First-principles data

bilayer with zirconium trisulfide on top of tungsten disulfide by HSE06 with r2SCAN's spin-orbit shift -> calculated bandgap of the bottom layer 2.044 eV, calculated bandgap of the top layer 2.013 eV
RhSi on CdTe(110) by r2SCAN -> interface energy per unit area 1.36 J/m2
film of scandium trialuminide (111) on Ta-terminated Ta₂AlC(0001) by r2SCAN+rVV10 -> interfacial work of separation 3.99 J/m2, W_adh (upper limit 2 × metal surface energy) 3.00 J/m2, wetting angle 0 deg, vertical distance across the interface 2.36 Å
crystalline NbTaN₂/amorphous alumina interface, with 2 O/nm² at the interface by r2SCAN with HSE06 band edges (remark: a learned potential made the glass; doubtful) -> p-type Schottky barrier 4.10 eV
I4/mmm Pt2Si(100) on P-3m1 Sm2O2S(01-11) by r2SCAN+rVV10 with HSE06 band edges (remark: this method failed a lab check: a barrier's change between two metals on one substrate; 4f levels left out) -> n-type Schottky barrier 1.51 eV, p-type Schottky barrier 2.43 eV
barium titanate (110) (P4mm) on top of zinc fluoride (100) (P4₂/mnm) by r2SCAN+rVV10 -> interfacial work of separation 1.60 J/m2, shortest interatomic distance across the interface 1.90 Å, interfacial dipole -1.32 eV
ScNi₂Ga in contact with germanium(111) by r2SCAN with HSE06 band edges (remark: this method failed its lab check) -> n-type Schottky barrier 0.37 eV, p-type Schottky barrier 0.28 eV
zirconium ditelluride (0001) (P3̄m1) on top of molybdenum ditelluride (001) (P2₁/m) by r2SCAN+rVV10 -> interfacial work of separation 0.30 J/m2, shortest interatomic distance across the interface 3.80 Å, contact potential difference 0.24 eV
CaPd/amorphous alumina interface by r2SCAN (remark: a learned potential made the glass) -> work function Φ of the detached electrode 2.636 eV, unrelaxed work of adhesion 1.884 J/m2
palladium(111) (Fm3̄m) contact to gallium telluride (201̄) (C2/m) by r2SCAN+rVV10 with HSE06 band edges (remark: this method failed a lab check: a barrier's change between two metals on one substrate) -> n-type Schottky barrier 0.95 eV, p-type Schottky barrier 0.70 eV
trinickel boride (010) (Pnma) on top of Bi₂Te₂Se(0001) (R3̄m) by r2SCAN+rVV10 (remark: this method failed a lab check: work of separation) -> interfacial work of separation 2.16 J/m2
yttrium monoselenide (100) (Fm3̄m) on top of barium tungstate (001) (I4₁/a) by r2SCAN+rVV10 -> shortest interatomic distance across the interface 2.37 Å, interfacial dipole 0.45 eV
Er3Si5 on GaSb(001) by r2SCAN with HSE06 band edges (remark: this method failed a lab check: a barrier's change between two contacts on one III–V crystal; this method failed a lab check: a barrier's change between two nitrides or other such compounds on Si or Ge; 4f levels left out) -> n-type Schottky barrier 0.13 eV, p-type Schottky barrier 0.40 eV
Mg₂La in contact with 6H-SiC(0001) by r2SCAN -> interface energy per unit area 1.17 J/m2
barium germanate (001) (P2₁2₁2₁)/titanium dioxide (101) (I4₁/amd) junction by r2SCAN+rVV10 with HSE06 band edges -> valence band offset Ev(film) − Ev(substrate) 0.05 eV, conduction band offset Ec(film) − Ec(substrate) 1.96 eV
Ag/GaAs junction, Ag(110) on GaAs(110), with S_As at the interface, sheet concentration of 0.73×10¹⁴ atoms/cm² by r2SCAN (remark: the reference site may not be converged; an idealized interface; this method failed its lab check on Si and Ge) -> interfacial segregation energy relative to bulk GaAs -0.82 eV
amorphous B₀.₈Si₀.₂O₁.₆ on 4H-SiC by dielectric-dependent PBE0 (remark: a learned potential made the glass) -> calculated Eg of the dielectric 10.384 eV
Ti₅Se₄(100) (I4/m) on top of ruthenium monosilicide (110) (P2₁3) by r2SCAN+rVV10 -> shortest interatomic distance across the interface 2.39 Å, interfacial dipole -1.84 eV
largely disordered Mo3Ca on amorphous Al2O3 with 7 O/nm² between them by r2SCAN with HSE06 band edges (remark: a learned potential made the glass; doubtful) -> p-type Schottky barrier 4.864 eV
P-4m2 AlInP2(100) [zincblende (110)] on I-42d CdSnP2(110) by r2SCAN+rVV10 -> interfacial work of separation 1.90 J/m2, shortest interatomic distance across the interface 2.35 Å, interfacial dipole 0.09 eV
GaAs0.75P0.25/Ge0.96875Sn0.03125 on Ge(110) by HSE06 + SOC -> valence band offset Ev(first layer) − Ev(second layer) -0.732 eV, calculated bandgap of the first layer 1.472 eV, calculated bandgap of the second layer 0.579 eV
silicon nitride (101̄0) (P31c) on top of lead selenide (111) (Fm3̄m) by r2SCAN+rVV10 -> interfacial work of separation 1.72 J/m2, shortest interatomic distance across the interface 2.20 Å, interfacial dipole 0.96 eV
Nb(110) on MoSi-ended Mo5Si3(110) (W5Si3 structure) by r2SCAN+rVV10 -> vertical distance across the interface 1.98 Å
P-4m2 Ga2AsP(100) [zincblende (110)] on I-42d CuInSe2(110) by r2SCAN+rVV10 -> interfacial work of separation 1.46 J/m2, shortest interatomic distance across the interface 2.23 Å, interfacial dipole 0.01 eV
amorphous Sr2Y2O5 on 4H-SiC by dielectric-dependent PBE0 (remark: a learned potential made the glass) -> calculated Eg of the dielectric 5.107 eV
LaMg(100) (Pm3̄m) on top of germanium dioxide (100) (P4₂/mnm) by r2SCAN+rVV10 -> shortest interatomic distance across the interface 2.03 Å, interfacial dipole -3.33 eV
In₀.₈₁₂₅Al₀.₁₈₇₅As₀.₃₇₅P₀.₆₂₅/indium phosphide heterojunction (substrate: InP(001)) by HSE06 + SOC -> conduction band offset Ec(second layer) − Ec(first layer) -0.078 eV, valence band offset Ev(first layer) − Ev(second layer) 0.097 eV, calculated bandgap of the first layer 1.365 eV, calculated bandgap of the second layer 1.384 eV
R-3m Sb2Te3(0001) on Immm CsO(010) by r2SCAN+rVV10 -> interfacial work of separation 0.40 J/m2, shortest interatomic distance across the interface 3.55 Å, interfacial dipole 1.80 eV
BaCu₂O₂(001) (I4₁/amd) on top of sodium selenide (111) (Fm3̄m) by r2SCAN+rVV10 -> interfacial work of separation 1.04 J/m2, shortest interatomic distance across the interface 2.20 Å, interfacial dipole 0.64 eV
Ba₃SnO(100) (Pm3̄m) on top of AlInN₂(010) (Pmc2₁) [wurtzite (10-10)] by r2SCAN+rVV10 -> shortest interatomic distance across the interface 2.51 Å, interfacial dipole -2.11 eV
Rh(001) on LaInO3(100) (orthorhombic perovskite structure) by r2SCAN+rVV10 with HSE06 band edges -> n-type Schottky barrier 1.75 eV
CuBSe₂(110) (I4̄2d)/lanthanum oxyorthosilicate (101̄) (P2₁/c) junction by r2SCAN+rVV10 with HSE06 band edges -> valence band offset Ev(film) − Ev(substrate) 1.92 eV, conduction band offset Ec(film) − Ec(substrate) -1.98 eV